Calculated properties

At the PBEsol+DMFT at 600 K with no U on the anions level, Sr3CrRuO7 (space group I4mm) (double counting: following, kelvin: 600) shows a proportion of states on the magnetic ions at the poorer edge of the DMFT band gap, defined as 0 if the gap is absent or set by a broad band of 0.0 %. At the PBEsol+DMFT at 600 K level, tetragonal PdSnF6 (space group I4/m) (double counting: following, kelvin: 600) shows a proportion of states on the magnetic ions at the poorer edge of the DMFT band gap, defined as 0 if the gap is absent or set by a broad band of 83 %.